Computed values

DFT-r2SCAN run on Na2HgSnSe4 in I-4 finished: computed energy gap = 1.50 eV
DFT-HSE06 run on CrY2SbO7 in Imma finished: computed energy gap = 3.50 eV
DFT-HSE06 run on W2LuLiO8 in P2/c finished: computed energy gap = 5.08 eV
DFT-r2SCAN run on AlIn2P3 in Cc finished: computed energy gap = 1.86 eV